Calculated properties

- ordered W0.75Mo0.25Se2 in P-6m2, under 8 GPa pressure: GFN1-xTB (tight binding) average electron effective mass 0.48 m_0
- PbSrTiSnO6 in P4/mmm, fixed PbSrZrSnO6 cell: vdW-DF-C09 average electron effective mass 0.28 m_0
- ordered Hf0.25Zr0.75O2 in I-42m, under 3 GPa pressure: DFT (r2SCAN) average electron effective mass 0.85 m_0
- CsPbIClBr in Pmmm, +3% shear deformation between [010] and [100]: DFT-PBE average electron effective mass 0.19 m_0
- rocksalt MgS in Fm-3m, +5.4% shear deformation between [001] and [110]: DFT (r2SCAN) average electron effective mass 0.36 m_0
- Y2AlN3 in P-3m1, under 8 GPa pressure: DFT (LDA) (remark: doubtful: the gap is so narrow that the bands may be inverted) average electron effective mass 0.24 m_0
- Cd6HgTe7 in R3m: DFT-PBE (remark: doubtful: the gap is so narrow that the bands may be inverted) average electron effective mass 0.03 m_0
- ordered SrZr0.5Ti0.5O3 in Pmna: vdW-DF2 (remark: doubtful) average electron effective mass 0.87 m_0